compound; space group; functional; result
Ag3Mg2Sr; P6/mmm, No. 191; r2SCAN; "Ag 4d orbital occupancy per atom 9.9; EF-referenced center of mass of the occupied Ag 4d partial DOS -5.06 eV"
BiMg2Sn; P1, No. 1; r2SCAN+rVV10; "Bi 6p orbital occupancy per atom 4.5; EF-referenced center of mass of the occupied Bi 6p partial DOS -2.70 eV"
Ag2AsBaTe4; I222, No. 23; r2SCAN+rVV10; "As 4p orbital occupancy per atom 3.0; EF-referenced center of mass of the occupied As 4p partial DOS -4.78 eV; Te 5s orbital occupancy per atom 1.9; EF-referenced center of mass of the occupied Te 5s partial DOS -11.20 eV; Te 5p orbital occupancy per atom 4.6; EF-referenced center of mass of the occupied Te 5p partial DOS -2.74 eV"
SrAgAuGa2; Imm2; r2SCAN; "Ga 4p orbital occupancy per atom 2.6; EF-referenced center of mass of the occupied Ga 4p partial DOS -2.84 eV"
Sc4Os7Ge6; Im-3m; r2SCAN; "Sc 3d orbital occupancy per atom 1.9; EF-referenced center of mass of the occupied Sc 3d partial DOS -2.50 eV; Os 5d orbital occupancy per atom 7.1; EF-referenced center of mass of the occupied Os 5d partial DOS -2.63 eV; Ge 4s orbital occupancy per atom 1.4; EF-referenced center of mass of the occupied Ge 4s partial DOS -9.28 eV"
F15LaZr3; R3m, No. 160; r2SCAN; "F 2p orbital occupancy per atom 5.5; fluorine 2p band centre (filled states only, valence band top at zero) -1.75 eV"
Ag2CuGaS4; I-4, No. 82; r2SCAN; "Ag 4d orbital occupancy per atom 9.7; EF-referenced center of mass of the occupied Ag 4d partial DOS -3.59 eV; Cu 3d orbital occupancy per atom 9.5; EF-referenced center of mass of the occupied Cu 3d partial DOS -2.45 eV; Ga 4s orbital occupancy per atom 1.0; EF-referenced center of mass of the occupied Ga 4s partial DOS -8.18 eV"
AuGe2La5; I4/mcm, No. 140; r2SCAN; "La 5d orbital occupancy per atom 2.2; EF-referenced center of mass of the occupied La 5d partial DOS -1.74 eV; La 4f orbital occupancy per atom 0.2; EF-referenced center of mass of the occupied La 4f partial DOS -1.32 eV; Au 5d orbital occupancy per atom 9.5; EF-referenced center of mass of the occupied Au 5d partial DOS -4.79 eV"
Ba2O12Ta3W; R-3m, No. 166; r2SCAN+U; "Ba 5p orbital occupancy per atom 5.9; barium 5p band centre (filled states only, valence band top at zero) -13.45 eV; Ta 5d orbital occupancy per atom 2.3; tantalum 5d band centre (filled states only, valence band top at zero) -5.51 eV; W 5d orbital occupancy per atom 3.2; tungsten 5d band centre (filled states only, valence band top at zero) -5.14 eV"
C16H14N2O3S; P-1, No. 2; r2SCAN+rVV10; "C 2p orbital occupancy per atom 2.8; carbon 2p band centre (filled states only, valence band top at zero) -5.20 eV; H 1s orbital occupancy per atom 0.7; hydrogen 1s band centre (filled states only, valence band top at zero) -6.16 eV; O 2p orbital occupancy per atom 4.5; oxygen 2p band centre (filled states only, valence band top at zero) -4.64 eV"
CaGe2IrPt; P4/nmm, No. 129; r2SCAN; "Ir 5d orbital occupancy per atom 8.2; EF-referenced center of mass of the occupied Ir 5d partial DOS -3.07 eV; Pt 5d orbital occupancy per atom 9.0; EF-referenced center of mass of the occupied Pt 5d partial DOS -4.04 eV; Ge 4s orbital occupancy per atom 1.5; EF-referenced center of mass of the occupied Ge 4s partial DOS -9.33 eV"
Bi2Cl9CsRb2; P-3m1, No. 164; r2SCAN+rVV10; "Bi 6p orbital occupancy per atom 1.9; Cl 3p orbital occupancy per atom 5.5; chlorine 3p band centre (filled states only, valence band top at zero) -2.05 eV"
Sc2Ga3Al3; Pmmm; r2SCAN; "Sc 3d orbital occupancy per atom 2.2; EF-referenced center of mass of the occupied Sc 3d partial DOS -2.27 eV; Ga 4s orbital occupancy per atom 1.1; EF-referenced center of mass of the occupied Ga 4s partial DOS -6.77 eV; Ga 4p orbital occupancy per atom 2.2; EF-referenced center of mass of the occupied Ga 4p partial DOS -3.74 eV"
C18H12Br2O2; P21, No. 4; r2SCAN+rVV10; "Br 4p orbital occupancy per atom 5.0; bromine 4p band centre (filled states only, valence band top at zero) -3.20 eV"
W2Al3Ge; P1; r2SCAN; "Ge 4p orbital occupancy per atom 2.8; EF-referenced center of mass of the occupied Ge 4p partial DOS -4.20 eV"
HfTaCo2H6; Amm2; r2SCAN; "H 1s orbital occupancy per atom 1.1; EF-referenced center of mass of the occupied H 1s partial DOS -7.55 eV"